{"formula": "reaction AlH3(N(CH3)3)* → AlH3* + N(CH3)3* on Al-terminated Al3Ti(110) precovered with 10.0 Cl per nm²", "case": "slab cell with a surface area of 1.4 nm²", "xc": "harmonic transition-state theory on r²SCAN+rVV10//rev-vdW-DF2", "remark": "the same calculation in rev-vdW-DF2 missed its lab check on clean surfaces' barriers; the surface itself rearranges; an adsorbed state may be short-lived; it may split as it lands; the layer has a lower arrangement that the search missed; the barrier may be too high, as the path starts above the reactants' lowest state; the saddle has no imaginary mode on a rigid slab; the layer rearranges into a higher form than its reference, and a lower one may exist; may include a further rebuilding of the surface; may be too fast, as any rise to the separated fragments isn't counted", "log10(kf/s⁻¹) at 200 °C": -7.5, "log10(kf/s⁻¹) at 300 °C": -3.8, "log10(kf/s⁻¹) at 400 °C": -1.2}
{"formula": "(CH3)2NNH2(a) → CH3N(CH2)NH2(a) + H(a) on Ru(0001) precovered with 1.3 2,3-dimethylbutadiene/nm²", "case": "1.59 nm² cell, dmbd: 2,3-dimethylbutadiene", "xc": "harmonic transition-state theory on RPBE//rev-vdW-DF2", "remark": "may be too fast, as any rise to the separated fragments isn't counted", "log10(kf/s⁻¹) at 200 °C": 5.6, "log10(kf/s⁻¹) at 300 °C": 6.9, "log10(kf/s⁻¹) at 400 °C": 7.7}